DFT results

Q: What does r2SCAN+rVV10 give for a film of P213 CoSi(111) on P-3m1 Ti2O(01-11)?
A: The ideal work of separation (W_sep) is 3.95 J/m2, the shortest film–substrate distance is 2.02 Å and the contact potential difference Φ(CoSi) − Φ(Ti2O) is 1.39 eV.

Task: estimate the r2SCAN+rVV10 with HSE06 band edges result for the Cmcm Y3Ge4(001)/P31c Si3N4(10-10) contact (remark: this method failed a lab check: a barrier's change between two metals on one substrate).
Answer: electron barrier height 3.40 eV and hole barrier height 2.75 eV

Q: What does r2SCAN+rVV10 give for a film of P63mc CdSe(10-10) on F-43m GaN(100)?
A: The ideal work of separation (W_sep) is 1.69 J/m2, the shortest film–substrate distance is 2.16 Å and the interface dipole potential is 1.28 eV.

Q: What does r2SCAN+rVV10 give for the Al(100)–WSSe monolayer (S side down) interface?
A: The rigid work of separation is 0.389 J/m2, the interfacial separation d_int is 3.13 Å, the WF of the contact is 4.40 eV and the vacuum level change (sheet-covered minus bare surface) is -0.552 eV.

Q: What does r2SCAN+rVV10 with HSE06 band edges give for F-43m InSb(110) on a Fd-3m Si(111) substrate, coincidence cell 4?
A: The barrier height for holes going from InSb to Si is 0.0789 eV and the barrier height for electrons going from Si to InSb is -0.948 eV.
In experiments on the interface of Si with InSb, the valence band offset is 0 eV (in size, Si overlayer on InSb substrate, photoemission) and the conduction band offset is 0.94 eV (Si's edge is the higher, (110) face, amorphous Si on InSb(110), photoemission).

Q: What does r2SCAN with HSE06 band edges give for HfO2 with a Cr3Zr metal gate (remark: a learned potential made the glass; doubtful)?
A: The hole barrier height is 4.19 eV.

Q: What does r2SCAN+rVV10 give for a film of Fm-3m Ag(111) on Fd-3m LaRh2(111)?
A: The ideal work of separation (W_sep) is 2.06 J/m2, the shortest film–substrate distance is 2.65 Å and the contact potential difference Φ(Ag) − Φ(LaRh2) is 1.33 eV.

Task: estimate the r2SCAN+rVV10 result for a film of Fm-3m ScSe(100) on Pnma Nd2S3(100) (remark: this method failed a lab check: work of separation).
Answer: ideal work of separation (W_sep) 0.998 J/m2

Task: estimate the r2SCAN+rVV10 result for a film of Pa-3 RuSe2(100) on Amm2 BaTiO3(100).
Answer: ideal work of separation (W_sep) 0.788 J/m2, shortest film–substrate distance 2.72 Å and interface dipole potential -0.734 eV

Q: What does r2SCAN+rVV10 give for a film of Pm-3m NiAl(110) on I4/mmm Bi2O2Se(103) (remark: this method failed a lab check: work of separation)?
A: The ideal work of separation (W_sep) is 1.17 J/m2.

Q: What does r2SCAN+rVV10 give for a film of I-42d AgGaTe2(101) on P63/mmc MoTe2(0001)?
A: The ideal work of separation (W_sep) is 0.227 J/m2, the shortest film–substrate distance is 3.54 Å and the interface dipole potential is 0.0952 eV.

Task: estimate the HSE06 with spin–orbit coupling result for the interface of GaP0.0625As0.9375 with AlAs, strained to GaAs (001).
Answer: barrier height for electrons going from GaP0.0625As0.9375 to AlAs 0.0507 eV, barrier height for holes going from GaP0.0625As0.9375 to AlAs 0.566 eV, theoretical band gap of GaP0.0625As0.9375 1.35 eV and theoretical band gap of AlAs 1.97 eV

Task: estimate the r2SCAN+rVV10 with HSE06 band edges result for the Pm-3m LaZn(110)/I4/mmm Ba2HfS4(001) contact (remark: this method failed a lab check: a barrier's change between two metals on one substrate).
Answer: electron barrier height -0.776 eV and hole barrier height 2.40 eV

Q: What does r²SCAN give for HfO2 with a Co3Al metal gate (remark: a learned potential made the glass; this method failed a lab check: effective work function on HfO₂)?
A: The effective work function (EWF) is 3.97 eV.

Task: estimate the r2SCAN+rVV10 with HSE06 band edges result for Pm-3m KZnF3(100) on a P-4m2 CdZnTe2(001) [zincblende (100)] substrate.
Answer: barrier height for holes going from KZnF3 to CdZnTe2 -3.66 eV and barrier height for electrons going from CdZnTe2 to KZnF3 1.19 eV

Task: estimate the r²SCAN result for the (331) surface of PaAu3 in Fm-3m.
Answer: vacuum work function 4.01 eV

Q: What does HSE06 with spin-orbit coupling where it matters, over all directions give for CaGa2Sb2O7 in R32, rhombohedral?
A: The electron effective mass m* is 0.90 m0.

Task: estimate the r2SCAN+rVV10 result for Fm-3m Cu(110) on Cmcm NaAlF4(010).
Answer: shortest film–substrate distance 2.36 Å and interface dipole potential 1.71 eV

Q: What does r2SCAN+rVV10 with HSE06 band edges give for Cmc21 Rb2Se3(110) on a R-3m AgScO2(01-12) substrate?
A: The barrier height for holes going from Rb2Se3 to AgScO2 is 0.874 eV and the barrier height for electrons going from AgScO2 to Rb2Se3 is -1.10 eV.

Q: What does r2SCAN with HSE06 band edges give for the interface between Sm and GaSb(110) (remark: this method failed a lab check: a barrier's change between two contacts on one III–V crystal; this method failed a lab check: a barrier's change between two nitrides or other such compounds on Si or Ge; 4f levels left out)?
A: The electron barrier height is 0.297 eV and the hole barrier height is 0.240 eV.

Q: What does r2SCAN+rVV10 give for a film of P21 HfZrO4(001) [ferroelectric hafnia (100)] on Pbca HfO2(010)?
A: The ideal work of separation (W_sep) is 3.76 J/m2, the shortest film–substrate distance is 2.00 Å and the interface dipole potential is 0.402 eV.

Task: estimate the r2SCAN+rVV10 result for a film of F-43m TiPtSn(110) on C2/m SrBi2O4(100).
Answer: ideal work of separation (W_sep) 1.75 J/m2, shortest film–substrate distance 1.76 Å and interface dipole potential 2.24 eV

Task: estimate the HSE06 with spin–orbit coupling result for the interface of Al0.875Ga0.125As0.0625Sb0.9375 with GaSb, strained to GaSb (001).
Answer: barrier height for electrons going from Al0.875Ga0.125As0.0625Sb0.9375 to GaSb -0.421 eV, barrier height for holes going from Al0.875Ga0.125As0.0625Sb0.9375 to GaSb -0.432 eV, theoretical band gap of Al0.875Ga0.125As0.0625Sb0.9375 1.44 eV and theoretical band gap of GaSb 0.589 eV

Task: estimate the HSE06 with spin–orbit coupling result for GaAs0.5Sb0.5/In0.75Al0.25As on InP(001).
Answer: barrier height for electrons going from GaAs0.5Sb0.5 to In0.75Al0.25As -0.296 eV, barrier height for holes going from GaAs0.5Sb0.5 to In0.75Al0.25As 0.434 eV, theoretical band gap of GaAs0.5Sb0.5 0.741 eV and theoretical band gap of In0.75Al0.25As 0.878 eV

Task: estimate the r2SCAN+rVV10 result for a film of Fm-3m PbS(110) on Ama2 Sr2SnS4(100).
Answer: ideal work of separation (W_sep) 0.632 J/m2, shortest film–substrate distance 2.86 Å and interface dipole potential 0.964 eV

Q: What does r2SCAN+rVV10 with HSE06 band edges give for P-62m Pd2Si(10-10) on Cmm2 V2MoO8(010) (remark: this method failed a lab check: a barrier's change between two metals on one substrate)?
A: The electron barrier height is -0.128 eV and the hole barrier height is 2.08 eV.

Task: estimate the r2SCAN+rVV10 with HSE06 band edges result for Pm-3m TmAu(110) on F-43m ScPdSb(110) (remark: this method failed a lab check: a barrier's change between two metals on one substrate; 4f levels left out).
Answer: electron barrier height 0.428 eV and hole barrier height -0.0284 eV

Q: What does r2SCAN+rVV10 give for a film of Pnma NiSi(001) on I4/mmm Sr2ZnN2(001) (remark: this method failed a lab check: work of separation)?
A: The ideal work of separation (W_sep) is 1.65 J/m2.

Task: estimate the r2SCAN+rVV10 result for a film of Im-3m Li(100) on Fm-3m ZrB12(100).
Answer: ideal work of separation (W_sep) 3.16 J/m2, shortest film–substrate distance 1.96 Å and contact potential difference Φ(Li) − Φ(ZrB12) -1.81 eV

Q: What does r2SCAN+rVV10 give for Fm-3m Ag(110) on Pbam Bi2Al4O9(100) (remark: this method failed a lab check: work of separation)?
A: The ideal work of separation (W_sep) is 0.846 J/m2.

Task: estimate the r2SCAN+rVV10 with HSE06 band edges result for I-4 ZnGa2S4(100) on a C2/c BiVO4(010) substrate.
Answer: barrier height for holes going from ZnGa2S4 to BiVO4 0.906 eV and barrier height for electrons going from BiVO4 to ZnGa2S4 1.34 eV

Task: estimate the r2SCAN+rVV10 result for a film of Fm-3m TiN(100) on R-3m SmSI(0001).
Answer: shortest film–substrate distance 3.26 Å and interface dipole potential -0.938 eV